We ran r²SCAN on an extra Mg atom in amorphous SiOCN with 11% H (charge 0, mean over cells) (remark: not checked against measurements; the glass is a bond-switching model; a lower path may be missing) and found that its overall barrier to travel 10 Å from the most stable position is 2.23 eV.
When the Langmuir–Hinshelwood step H2* + Cl* → HCl* + H* on the (211) surface of Rh precovered with 5.6 Cl per nm² (A = 1.07 nm²) is calculated with optB88-vdW//rev-vdW-DF2 (remark: not checked against measurements), the reaction energy E_rxn, non-interacting separate adsorbates is 0.00 eV.